DFT results

We ran r2SCAN+U+rVV10 on FeSi2O5(OH) (space group P-1) and found that its B0 is 56 GPa.